First-principles data

Task: estimate the r2SCAN+rVV10 result for the reaction Sn-O + HCl → Sn-Cl + H-O of one molecule with one Sn-O bond in a-SnO2 (before the molecule arrives at one representative 2.22 Å Sn–O bond, attacked Sn coordinated by 7 O, leaving O by 3 Sn at 113° and 139° to that bond) (remark: a learned potential made the glass).
Answer: q_Bader(attacked Sn) 2.58 e and QTAIM charge of the leaving O atom -1.29 e

Task: estimate the r2SCAN ΔSCF on r2SCAN+rVV10 geometries result for a C atom (bonded to 2 H, C and S) of intact adsorbed EtSH on bare Cu(100) (coverage 0.99 per nm²) (remark: its lab check passed, but had no case like this).
Answer: binding energy of the C 1s photoemission line (zero at the Fermi level, calibrated using one measured line) 285.53 eV

Task: estimate the RPBE//rev-vdW-DF2 result for the reaction CH2CHCH* → CHCHCH* + H* on Pt(111).
Answer: forward activation barrier from the adsorbed reactant 0.92 eV

Q: What does r²SCAN give for cleavage fracture on a (0001) plane decorated with Cu_Ru substitutional defects in ruthenium (space group No. 194) (1 Cu per 3 primitive in-plane unit cells (planar density 5.26 × 10¹⁴ cm⁻²), electrically neutral cell, fracture plane between layers initially 2.13 Å apart)?
A: The unrelaxed E_sep (opening δ = 2.2 Å) is 4.703 J m-2 and the rigid separation energy in the large-separation limit is 5.135 J m-2.

Task: estimate the r2SCAN+rVV10 result for the ligand transfer Cl* + Zn(C2H5)2 → C2H5* + ZnCl(C2H5), which hands C2H5 to a top Pd atom (originally bonded to 4 Cl) on α-PdCl2(110) (1.55 nm² cell).
Answer: C-Pd separation at the saddle point (bond formed in the reaction) 2.69 Å, Zn-Cl separation at the saddle point (bond formed in the reaction) 2.72 Å, Zn-C separation at the saddle point (bond broken in the reaction) 1.99 Å, Cl-Pd separation at the saddle point (bond broken in the reaction) 2.84 Å and lower bound on ν‡, the imaginary frequency at the saddle point 83 1/cm

Q: What does HSE give for Co-doped wurtzite ZnO with Co on 33.3% of cation sites (σ = 0, single SQS configuration, Zn32Co16O48) (remark: not checked against measurements; an electronic state is unsure)?
A: The electromechanical coupling coefficient k_t² is 6.3 %.

Q: What does HSE06 ΔSCF on r2SCAN geometries give for the nearest metal to an H on metal at an O vacancy holding one H (charge +1) in amorphous indium zinc oxide with an atomic In:Zn ratio of 1:1 (remark: not checked against measurements; a learned potential made the glass; without the cell's charged background, about 0.2 eV higher per unit of positive charge; some sites aren't minima in HSE06; some sites include a lasting rearrangement of the glass)?
A: The mean shift in Zn 2p core-electron binding energy (ΔCEBE) across 14 sites where the atom is zinc, measured from that element's average in the defect-free film is 0.36 eV, the minimum Zn 2p core-level shift (CLS) across 14 Zn sites, referenced to the mean Zn binding energy in the defect-free film is 0.12 eV and the Zn 2p chemical shift with respect to the average Zn 2p binding energy in the defect-free film, highest of 14 sites where that atom is zinc is 1.05 eV.

Task: estimate the RPBE on rescaled r2SCAN geometries result for a pair of substitutional aluminum (replacing tungsten) and interstitial oxygen atoms in tungsten (space group No. 229) (supercell of 108 sites, d_pair = 1.76 Å, no host neighbors in common, CN(O–W) = 5) (remark: not checked against measurements; the interaction reaches far, so further shells and periodic images may matter).
Answer: binding energy (positive for attraction) 1.282 eV

Q: What does GGA-PBEsol give for randomly placed Cu atoms on Al sites in Al (space group Fm-3m) (12.0 per 100 lattice sites)?
A: The Fermi-level DOS per atom is 0.38 states/(eV atom).

Q: What does RPBE//r2SCAN+rVV10 give for the reaction O-H* + InMe2(dmp) → O-InMe(dmp)* + CH4 (first ligand exchange; dmp = 3-dimethylaminopropyl) on hydroxylated α-Al2O3(0001) (15.3 bridging OH nm⁻²) (1.37 nm² surface cell) (remark: not checked against measurements)?
A: The E_rxn (non-interacting reactants to non-interacting products) is 0.00 eV, the ΔE from infinitely separated reactants to infinitely separated products for the best of the sites tested is -0.02 eV, the reaction energy ΔE from non-interacting reactants to adsorbed products, desorption not included is 0.16 eV and the gaseous product desorption energy is -0.16 eV.

Task: estimate the r²SCAN result for the aluminum–gallium complex (Al_Zr–Ga_Zr) in monoclinic zirconium dioxide (space group No. 14) (q = 0).
Answer: Bader partial charge q on one oxygen atom lying 3.1 Å from the defect center -1.30 e, avg. Bader charge (2 O sites, 3.2 Å from defect center) -1.36 e, Bader partial charge q on one zirconium atom lying 3.2 Å from the defect center 2.65 e, Bader partial charge q on one oxygen atom lying 3.8 Å from the defect center -1.34 e, Bader partial charge q on one oxygen atom lying 3.9 Å from the defect center -1.45 e and Bader partial charge q on one zirconium atom lying 4.1 Å from the defect center 2.66 e

Task: estimate the DFT-LDA result for perovskite SrHfO3 with 2 Na substituting for Sr and 1 O vacancy per 8 formula units (stress-free Pm cell, most stable ordering found, pseudocubic frame with a ≤ b ≤ c, single-domain state at 0 K, strain held fixed) (remark: the same calculation in r2SCAN+rVV10 missed its lab check).
Answer: orientationally averaged static dielectric constant 25.7, ε_s along a 26.1, static κ along the b axis 24.1 and c-axis static dielectric constant 26.8